1. amorphous Si3N4 with 4.3 F and 4.3 NH per nm², etch step (*N)2SiF2 + ClF3(g) → (*N)SiF3 + *N(ClF2) (ClF3 breaking the Si-N back bond; once the site has reacted with 1 HF), at the Si that starts bonded to F at 1.58, F at 1.58, N at 1.72 and N at 1.74 Å, whose 1.72 Å bond breaks, 1.16 nm² cell: HSE06-D3(BJ)//r2SCAN+rVV10 (remark: one patch of a glass that a learned potential made; one site of one small amorphous model; the surface is metastable, as it has a lower form) calculated thin-slab energy gap before the reaction step, taking surface states into account 5.04 eV, highest occupied level of the slab relative to the vacuum level before reaction -6.97 eV, vacuum-aligned LUMO level of the starting slab -1.93 eV
2. 2×1-reconstructed silicon (001) surface passivated with hydrogen, reaction Ga(CH3)3(g) + H* → Ga(CH3)2* + CH4(g) (exchange with a surface group; the two bonds swap partners) at a surface Ge atom next to Si, cell area 2.36 nm²: HSE06-D3(BJ)//r2SCAN+rVV10 (remark: its k-points omit Γ, so the gap may be too wide) calculated E_LUMO − E_HOMO of the thin slab before the step (surface states counted) 2.42 eV, highest occupied level of the slab relative to the vacuum level before the reaction -5.61 eV, E_LUMO − E_vac of the slab before reaction -3.20 eV, calculated energy gap of the thin slab including surface states at the reaction's saddle point 2.40 eV, calculated band gap of the thin slab after the reaction step (surface states included, any gas-phase product removed) 2.41 eV, highest occupied level of the slab relative to the vacuum level after the reaction and removal of any gaseous product -5.44 eV
3. hydroxylated α-cristobalite SiO2(101) (single silanols, 4.9 OH/nm²), reaction Ga-O-H* + SiH(NMe2)3 → Ga-O-SiH(NMe2)2* + HNMe2 (next cycle's ligand exchange; following O-H* + GaMe3 → O-GaMe2* + CH4 and then O-GaMe2* + H2O → O-GaMe(OH)* + CH4 and then O-GaMe(OH)* + H2O → O-Ga(OH)2* + CH4; the grafted Ga is bonded to one O and one OH of the surface), cell area 1.63 nm²: HSE06-D3(BJ)//r2SCAN+rVV10 (remark: the starting surface has a lower form) calculated E_LUMO − E_HOMO of the thin slab before the step (surface states counted) 7.13 eV, highest occupied level of the slab relative to the vacuum level before the reaction -8.66 eV, E_LUMO − E_vac of the slab before reaction -1.53 eV, calculated energy gap of the thin slab including surface states at the reaction's saddle point 5.81 eV, calculated band gap of the thin slab after the reaction step (surface states included, any gas-phase product removed) 5.37 eV, highest occupied level of the slab relative to the vacuum level after the reaction and removal of any gaseous product -6.24 eV
4. clean Si(001)-(2×1) surface, reaction GeH3SiH3(g) → GeH2SiH3* + H* (dissociative adsorption) at facing atoms of two dimer rows (bare Si and bare Si), cell area 2.36 nm²: HSE06-D3(BJ)//r2SCAN+rVV10 (remark: a state with two lone dangling bonds may have a lower, spin-polarized form; its k-points omit Γ, so the gap may be too wide) calculated E_gap (thin slab, incl. surface states, products adsorbed) 0.94 eV
5. hydroxylated monoclinic HfO2 (001) with a bridging OH density of 7.6 nm⁻², reaction O-H* + O-Ta(NtBu)(NEt2)2* → (O)2Ta(NtBu)(NEt2)* + HNEt2 (later ligand exchange; following O-H* + Ta(NtBu)(NEt2)3 → O-Ta(NtBu)(NEt2)2* + HNEt2; the grafted Ta is bonded to two O and one OH of the surface), cell area 1.06 nm²: HSE06-D3(BJ)//r2SCAN+rVV10 calculated E_LUMO − E_HOMO of the thin slab before the step (surface states counted) 4.33 eV, highest occupied level of the slab relative to the vacuum level before the reaction -5.83 eV, E_LUMO − E_vac of the slab before reaction -1.50 eV, calculated energy gap of the thin slab including surface states at the reaction's saddle point 4.13 eV, calculated band gap of the thin slab after the reaction step (surface states included, any gas-phase product removed) 4.00 eV, highest occupied level of the slab relative to the vacuum level after the reaction and removal of any gaseous product -5.79 eV
6. otherwise H-covered 4H-SiC(11-20), reaction CH3* + H* → CH2* + H2(g) (elimination from an adsorbed fragment; the group's H leaves with the other site's H) at two bonded surface atoms (Si-CH3 and C-H), 1.07 nm² cell: HSE06-D3(BJ)//r2SCAN+rVV10 (remark: its k-points omit Γ, so the gap may be too wide) calculated E_LUMO − E_HOMO of the thin slab before the step (surface states counted) 4.53 eV, highest occupied level of the slab relative to the vacuum level before the reaction -5.89 eV, E_LUMO − E_vac of the slab before reaction -1.36 eV, calculated energy gap of the thin slab including surface states at the reaction's saddle point 2.59 eV
7. (0001) surface of α-Al2O3, hydroxylated with 15.3 bridging OH per nm², reaction O-Zr(NMe2)3* + H2O → O-Zr(NMe2)2(OH)* + HNMe2 (co-reactant's ligand exchange; following O-H* + Zr(NMe2)4 → O-Zr(NMe2)3* + HNMe2; the grafted Zr is bonded to one O and two OH of the surface), cell area 1.37 nm²: HSE06-D3(BJ)//r2SCAN+rVV10 calculated E_LUMO − E_HOMO of the thin slab before the step (surface states counted) 4.15 eV, highest occupied level of the slab relative to the vacuum level before the reaction -5.13 eV, E_LUMO − E_vac of the slab before reaction -0.98 eV, calculated band gap of the thin slab after the reaction step (surface states included, any gas-phase product removed) 4.42 eV, highest occupied level of the slab relative to the vacuum level after the reaction and removal of any gaseous product -5.47 eV, E_LUMO − E_vac of the slab after reaction, with any gaseous byproduct removed -1.05 eV
8. H-terminated Ge(100)-(2×1) (one H per dimer atom), etch step (*Ge)2(*GeH)Ge• + CH3F(g) → (*Ge)2(*GeH)GeF + CH3(g) (the dangling bond taking F from CH3F), cell area 1.28 nm²: HSE06-D3(BJ)//r2SCAN+rVV10 (remark: its k-points omit Γ, so the gap may be too wide) calculated thin-slab energy gap before the reaction step, taking surface states into account 1.09 eV, highest occupied level of the slab relative to the vacuum level before reaction -5.11 eV, vacuum-aligned LUMO level of the starting slab -4.02 eV, calculated E_gap (thin slab, incl. surface states, TS) 0.91 eV, calculated band gap E_g of the thin slab after reaction (surface states included, any gas-phase product removed) 1.75 eV, highest occupied energy level of the slab relative to vacuum after the reaction step and removal of any gaseous product -5.42 eV